DFT results

According to r²SCAN+rVV10, orthorhombic TeS2 [Pbcn] has a mean Bader basin volume (Te) of 22.7 Å³ and a mean Bader basin volume (S) of 31.3 Å³. According to r²SCAN, orthorhombic Y5Fe2In4 [Pbam] has an energy of formation of -0.4 eV/atom. At the GW (G₀W₀@r²SCAN) level, BaCa2(CO3)2F2 [Cmcm] shows a calculated least direct gap of 8.76 eV, a quasiparticle weight at valence top of 0.80, a quasiparticle weight at conduction bottom of 0.85, a calculated band gap with spin-orbit coupling of 8.72 eV and a calculated least direct gap with spin-orbit coupling of 8.76 eV. According to r²SCAN+rVV10, YInTe2 [R3m] has a states at Fermi level with spin-orbit coupling of 0.005 per eV per atom. According to r²SCAN, rhombohedral MgSc2HfS6 [R3] has a bulk modulus of 84 GPa. At the r²SCAN+rVV10 level, trigonal TaSeS [P3m1] shows a field gradient Vzz (Ta) of -16.1 ×10²¹ V/m², a field gradient's asymmetry (Ta) of 0.00, a quadrupole coupling size (Ta) of 1234 MHz, a highest NQR line (Ta) of 264 MHz, a field gradient Vzz (Se) of -2.79 ×10²¹ V/m² and a field gradient's asymmetry (Se) of 0.00. According to r²SCAN, tetragonal YPd4Au8 [I4/mmm] has a volume of 18 Å³/atom. According to r²SCAN, monoclinic Ca8Sn2Ge [C2/m] has a log moment slope with log volume of 0.41 and a hydrostatic bulk modulus of 26.1 GPa.